| compound | space group | theory | result |
|---|---|---|---|
| strontium aluminum sulfide SrAl$_2$S$_4$ | Fddd | r²SCAN | mean Bader basin volume (Sr) 19.4 Å³; mean Bader basin volume (Al) 5.2 Å³; mean Bader basin volume (S) 33.3 Å³ |
| Ba$_7$Pd(BO$_3$)$_6$ | R-3 | r²SCAN | mean Bader basin volume (Ba) 24.0 Å³; mean Bader basin volume (Pd) 11.8 Å³; mean Bader basin volume (B) 1.7 Å³; mean Bader basin volume (O) 15.6 Å³ |
| AgInS2 | Pmn21 | r²SCAN+rVV10 | mean Bader basin volume (Ag) 22.3 Å³; mean Bader basin volume (In) 19.7 Å³; mean Bader basin volume (S) 28.1 Å³ |
| intermetallic La$_2$In$_3$Al$_2$ | C2/m | r²SCAN | mean Bader basin volume (La) 25.3 Å³; mean Bader basin volume (In) 28.9 Å³; mean Bader basin volume (Al) 21.9 Å³ |